Computed values

* Ga2AsSb (P3m1), (11-20) surface, 6.3 Å film: PBE conduction band minimum below the vacuum level 4.47 eV
* Sn₂PbSeTe₂(11-20) (P3m1), 4.4 Å film: PBEsol conduction band minimum below the vacuum level 3.66 eV
* AlBN₂(010) (Pmc2₁), 20.1 Å film: PBE conduction band minimum below the vacuum level 3.10 eV
* cesium iodide (CsI) (Fm-3m), (110) face, 16.7 Å film: HSE06@PBE conduction band minimum below the vacuum level 1.49 eV; vs measured: CsI (Pm-3m): electron affinity = 0.1 eV
* Ga3As2Sb (Imm2), (010) surface, 18.5 Å film: PBEsol conduction band minimum below the vacuum level 4.06 eV
* ordered Sc₀.₅In₀.₂₅Ga₀.₂₅N(010) (P2₁/m), 7.9 Å film: PBEsol conduction band minimum below the vacuum level 3.35 eV
* AlTaO4 (C2/m), (110) surface, 7.2 Å film: LDA conduction band minimum below the vacuum level 3.67 eV
* Be₃ZnSTeSe₂(010) (Cm), 15.2 Å film: HSE06@PBE conduction band minimum below the vacuum level 3.68 eV
* PbF2 (Fm-3m), (111) surface, 10.2 Å film: optB88-vdW (remark: doubtful: the cell isn't fully relaxed) conduction band minimum below the vacuum level 2.53 eV
* Cd₆S₃TeSe₂(10-10) (P31m), 6.5 Å film: r2SCAN conduction band minimum below the vacuum level 3.87 eV
* yttrium mononitride (YN) (Fm-3m), (001) face, 7.2 Å film: LDA conduction band minimum below the vacuum level 3.25 eV
* alpha-quartz silicon dioxide(0001), 5.5 Å film: LAK conduction band minimum below the vacuum level 4.38 eV; vs measured: SiO2 (amorphous): electron affinity = 0.9 eV (300 K, approximate)
* CaCd₂As₂(11-20) (P-3m1), 8.7 Å film: r2SCAN conduction band minimum below the vacuum level 3.56 eV
* 1T-HfSe2 (P-3m1), sheet, 3 layers: PBE conduction band minimum below the vacuum level 5.11 eV
* Bi3SbS2Te4 (Cm), (010) surface, 6.3 Å film: LDA conduction band minimum below the vacuum level 4.54 eV
* LuTlAsCl (R3m), 2D form, 1 layer: PBE+D3(BJ) (remark: doubtful) conduction band minimum below the vacuum level 3.21 eV
* Ga2NP (P3m1), (11-20) surface, 7.0 Å film: PBE+D3(BJ) conduction band minimum below the vacuum level 4.12 eV
* 1T-HfS2 (P-3m1), sheet, 3 layers: LDA conduction band minimum below the vacuum level 5.51 eV
* dibarium silicide (Ba₂Si) (Fm-3m), (111) face, 9.3 Å film: HSE06 conduction band minimum below the vacuum level 1.69 eV
* GeSb₂S₂Te₂ (R3m), 2D form, 2 layers: LDA (remark: doubtful) conduction band minimum below the vacuum level 5.24 eV
* ordered Zr₀.₅Ti₀.₅O₂(100) (P2₁), 14.5 Å film: PBE conduction band minimum below the vacuum level 4.50 eV
* MgNSe₃, 2D form: LDA conduction band minimum below the vacuum level 5.59 eV
* Cu₄OSe(110) (P-43m), 13.2 Å film: r2SCAN+rVV10 conduction band minimum below the vacuum level 4.76 eV
* ordered Hf₀.₅Zr₀.₅Se₂, 2D form: TPSS conduction band minimum below the vacuum level 5.11 eV
* R8 silicon(10-11), 19.8 Å film, hydrogen-capped: LDA conduction band minimum below the vacuum level 4.09 eV
* ordered Cd₀.₅Zn₀.₅Se(11-20) (R3m), 8.4 Å film: PBE conduction band minimum below the vacuum level 4.19 eV
* WSSe (R3m), 2D form, 1 layer: LDA (remark: doubtful) conduction band minimum below the vacuum level 4.26 eV
* Bi2Sb2SeTe5 (C2/m), sheet, 2 layers: HSE06 conduction band minimum below the vacuum level 4.35 eV
* LuVAs₂Cl₂ (Pm), 2D form, 2 layers: PBE+D3(BJ) (remark: doubtful) conduction band minimum below the vacuum level 5.00 eV
* ZrSn₃S₈ (P2/m), 2D form, 2 layers: LDA conduction band minimum below the vacuum level 6.20 eV
* aluminum arsenide (AlAs), film, in (110) orientation,, about 12 Å thick, with Sb for the outermost As: rSCAN conduction band minimum below the vacuum level 4.28 eV
* ZrCoBi (F-43m), (110) surface, 8.8 Å film: PBE conduction band minimum below the vacuum level 3.77 eV